Calculated properties

r2SCAN meta-GGA predicts that NaMgBO3 in C2/c has a heat of formation of -2.62 eV atom⁻¹.
r2SCAN+rVV10 predicts that RhInSb in F-43m has a heat of formation of -0.42 eV atom⁻¹.
r2SCAN+rVV10 gives Sc4Sb3S in Cmmm a heat of formation of -1.33 eV atom⁻¹.
r2SCAN meta-GGA gives Al72AsO72N23 in P3m1 a heat of formation of -2.74 eV atom⁻¹.
r2SCAN meta-GGA predicts that SrLu2Se4 in Pnma has a heat of formation of -2.20 eV atom⁻¹.
r2SCAN meta-GGA predicts that ZrFe2Si2 in I4/mmm (no spin) has a heat of formation of -0.48 eV atom⁻¹.
HSE06 hybrid DFT predicts that CdAl4Sb4S in I-4 has a heat of formation of -0.33 eV atom⁻¹.
r2SCAN meta-GGA predicts that BaLaInO4 in Pca21 has a heat of formation of -2.79 eV atom⁻¹.
r2SCAN meta-GGA gives Li4F3 in P4/nmm a heat of formation of -2.63 eV atom⁻¹.
r2SCAN meta-GGA gives Cr3Si-type trimolybdenum silicide a heat of formation of -0.33 eV atom⁻¹. Experiment gives it a formation enthalpy of -116.4 kJ/mol (cubic).
r2SCAN meta-GGA gives Zr2CoCuGe2 in P3m1 a heat of formation of -0.65 eV atom⁻¹.
r2SCAN meta-GGA predicts that Ag8Hg3Ge4WO16 in P1 has a heat of formation of -0.87 eV atom⁻¹.
HSEsol gives La2SbH3 in P-3m1 a heat of formation of -0.97 eV atom⁻¹.
r2SCAN meta-GGA predicts that Y2Zn3 in Cmmm has a heat of formation of -0.36 eV atom⁻¹.
r2SCAN+rVV10 gives Na2Pd3O4 in Immm a heat of formation of -1.02 eV atom⁻¹.
r2SCAN meta-GGA gives orthorhombic chromium monoboride (spin polarisation off) a heat of formation of -0.41 eV atom⁻¹. Measurements on CrB (orthorhombic, Cmcm) find a formation enthalpy of -75.4 kJ/mol.
r2SCAN meta-GGA predicts that Sn2Ge2O7 in C2 has a heat of formation of -1.66 eV atom⁻¹.
r2SCANh predicts that zinc silicate phase III has a heat of formation of -2.29 eV atom⁻¹. As measured, Zn2SiO4 (phenakite type, R-3) has a formation enthalpy of -1636.8 kJ/mol, or -2.4235 eV/atom.
r2SCAN meta-GGA gives Cu6MgS6 in R-3m a heat of formation of -0.47 eV atom⁻¹.
DFT (PBEsol) gives Ir3Te8 in R-3 a heat of formation of -0.27 eV atom⁻¹.
r2SCAN meta-GGA gives Ti2VC2 in R-3m (no spin) a heat of formation of -0.72 eV atom⁻¹.
r2SCAN meta-GGA predicts that Zn3Te2Se in Cc has a heat of formation of -0.65 eV atom⁻¹.
r2SCAN meta-GGA gives Ni2Sb3Te in Pm a heat of formation of -0.20 eV atom⁻¹.
r2SCAN meta-GGA predicts that Ce2SnO2 in I4/mmm has a heat of formation of -2.74 eV atom⁻¹.
r2SCANh gives CaZn31O16S16 in C2 a heat of formation of -1.31 eV atom⁻¹.
HSE06+D3 gives ordered CdTe0.75Se0.25 in Pmm2 a heat of formation of -0.52 eV atom⁻¹.
r2SCAN meta-GGA predicts that Zr2TaSi2 in P4/mbm has a heat of formation of -0.88 eV atom⁻¹.
r2SCAN+U predicts that double perovskite Ba2MnMoO6 in Fm-3m has a heat of formation of -2.66 eV atom⁻¹.
HSE06 hybrid DFT predicts that manganese orthosilicate in Pnma has a heat of formation of -2.40 eV atom⁻¹. Experimentally, Mn2SiO4 (Pnma) has a formation enthalpy of -413.5 kcal/mol (tephroite, 298 K).
r2SCAN meta-GGA predicts that YNbO2(TeO3)2 in Cmce has a heat of formation of -2.27 eV atom⁻¹.
r2SCAN+rVV10 predicts that CuNb2Te4 in P2_1/m has a heat of formation of -0.44 eV atom⁻¹.
r2SCAN meta-GGA predicts that BaV2N4 in P-31m has a heat of formation of -1.19 eV atom⁻¹.